According to GGA-PBEsol, PtAg3 (Pm-3m) has a Poisson's ratio (Hill average) of 0.371, a longitudinal speed of sound in a polycrystal of 3.975 km/s, a transverse speed of sound in a polycrystal of 1.803 km/s and an elastic Debye temperature of 239.7 K.
According to GGA-PBEsol, diamond cubic elemental silicon has a Poisson's ratio (Hill average) of 0.230, a Vickers hardness (empirical estimate) of 9.304 GPa, a longitudinal speed of sound in a polycrystal of 8.701 km/s, a transverse speed of sound in a polycrystal of 5.150 km/s and an elastic Debye temperature of 624.9 K. Experiment gives Si (Fd-3m) a Poisson's ratio of 0.28 (298 K), a microindentation hardness of 1150 kgf/mm², a longitudinal speed of sound of 9 km/s (anisotropic), a transverse speed of sound of 5.84 km/s and a Debye temperature of 645 K (diamond, 300 K).